Simulation summary

In3Ga2P2As3 [R3m], biaxially strained by -0.5% in the (0001) plane | DFT (r2SCAN) | strain normal to the (0001) plane: 0.266 %
HfRhGe [P-62m], biaxially strained by -2% in the (0001) plane | DFT (r2SCAN) | strain normal to the (0001) plane: 2.196 %
α-Sr3P2O8, biaxially strained by +1.6% in the (0001) plane | DFT (LDA) | strain normal to the (0001) plane: -0.889 %
1T-PtSe2 [P-3m1], -1.5% biaxial strain in the (0001) plane | PBE+D3(BJ) | strain normal to the (0001) plane: 2.217 %
Zr4Ti2NbN7 [R-3m], biaxially strained by +1% in the (0001) plane | DFT-PBE | strain normal to the (0001) plane: -0.906 %
La3AgGeS7 [P63], -2% biaxial strain in the (0001) plane | DFT (r2SCAN) | strain normal to the (0001) plane: 2.019 %
InGaPAs [P3m1], +3% biaxial strain in the (0001) plane | DFT-PBE | strain normal to the (0001) plane: -1.242 %
WMoS4 [P-6m2], biaxially strained by +1.5% in the (0001) plane | PBE+D3(BJ) | strain normal to the (0001) plane: -0.498 %
WC-type VC, biaxially strained by +1% in the (0001) plane | DFT-PBEsol | strain normal to the (0001) plane: -0.500 %
Ge2BiSbTe5 [R3m], biaxially strained by -1.6% in the (0001) plane | rev-vdW-DF2 | strain normal to the (0001) plane: 1.346 %
CSi3 [R3m], biaxially strained by +1.2% in the (0001) plane | DFT-PBE | strain normal to the (0001) plane: -0.658 %
HfCrSb2 [P-3m1], biaxially strained by +2% in the (0001) plane | DFT-PBEsol | strain normal to the (0001) plane: -2.696 %
Al2S3 [R-3c], biaxially strained by +3% in the (0001) plane | DFT-PBE | strain normal to the (0001) plane: -1.685 %
Lu4Ti3O12 [R-3], biaxially strained by -1% in the (0001) plane | DFT (r2SCAN) | strain normal to the (0001) plane: 1.286 %
FePtNi [P3m1], biaxially strained by -1% in the (0001) plane | DFT-PBEsol | strain normal to the (0001) plane: 0.681 %
CdI2-type HfS2, biaxially strained by +1.5% in the (0001) plane | PBE+D3(BJ) | strain normal to the (0001) plane: -0.599 %
K6ZnSe4 [P63mc], biaxially strained by +0.75% in the (0001) plane | DFT (r2SCAN) | strain normal to the (0001) plane: -0.746 %
Hg3Zn5S8 [P3m1], biaxially strained by +3% in the (0001) plane | DFT-PBE | strain normal to the (0001) plane: -1.953 %
TiTa2NbC4 [R3m], biaxially strained by +2% in the (0001) plane | DFT-PBEsol | strain normal to the (0001) plane: -1.319 %
AlV [P-6m2], biaxially strained by +0.75% in the (0001) plane | DFT-PBEsol | strain normal to the (0001) plane: -0.295 %
MgGeN2 [R3m], biaxially strained by -1% in the (0001) plane | DFT-PBE | strain normal to the (0001) plane: 0.374 %
4H-SiC, biaxially strained by -1.2% in the (0001) plane | DFT-PBEsol | strain normal to the (0001) plane: 0.246 %
ReSSe [P-3m1], biaxially strained by +1% in the (0001) plane | PBE+D3(BJ) | strain normal to the (0001) plane: -0.939 %
Li2NiMn3O8 [R-3m], -1% biaxial strain in the (0001) plane | DFT-PBE (remark: not the ground state) | strain normal to the (0001) plane: 0.664 %